At the DFT (PBEsol) level, atomic fluorine adsorbed on the (0001) surface of elemental ruthenium (Ru) (P63/mmc, #194) (dense-packed B step with triangular microfacets, non-reconstructed (01-19) vicinal with an A-B-A-B step sequence and 10.5 Å mean step spacing, step-site F* bound to 1 Ru_edge, one every 8.1 Å of step) (remark: not checked against measurements; on a coarse k-mesh; may be a saddle) shows an energy above its best site at the step of 0.23 eV.
According to DFT (PBEsol), atomic sulfur adsorbed on the (111) surface of metallic silver (Ag) (Fm-3m, #225) (S* on the step hcp site, S–Ag bonds: 1 to the step edge and 2 to the terrace, one adsorbate per 8.6 Å step length, non-reconstructed (332) vicinal slab, 13.2 Å terraces, close-packed B-step with a triangular microfacet) (remark: not checked against measurements; on a coarse k-mesh; may be a saddle) has an energy above its best site at the step of 0.32 eV.